Task: estimate the r²SCAN result for a Zn atom (bonded to 4 O; 3.71 Å from the defect) at interstitial H (charge -1; as a hydroxyl; nearest metals Zn at 2.5 Å, Zn at 2.5 Å, Zn at 2.7 Å, Zn at 3.2 Å and Zn at 3.6 Å) in InGaZnO4 (amorphous, low density, 5.53 g/cm³) (remark: such values missed their lab check; a learned potential made the glass; it may ionize in a larger cell; metals trap two of the electrons, and in HSE06 such forms are almost never as stable as charge +1; includes a lasting rearrangement of the glass).
Answer: C_Q(⁶⁷Zn) 27.2 MHz and quadrupolar asymmetry parameter η_Q 0.68